Calculated properties

Q: What does MACE-MPA-0 (machine-learned potential) give for ScBN2 (P4/mmm) (remark: without LO-TO splitting)?
A: The highest-frequency Γ mode without LO–TO splitting is 595 cm-1.

Task: estimate the PBE result for orthorhombic ZrSnS₄ (Imma) (keeping the TiSnS₄ lattice) (remark: without LO-TO splitting).
Answer: highest-frequency Γ mode without LO–TO splitting 339 cm-1

Q: What does PW91 give for ScPdZnAl (F-43m) (remark: without LO-TO splitting)?
A: The highest-frequency Γ mode without LO–TO splitting is 260 cm-1.

Q: What does vdW-DF2 give for matlockite-type BaFCl (P4/nmm) (remark: without LO-TO splitting)?
A: The highest-frequency Γ mode without LO–TO splitting is 283 cm-1.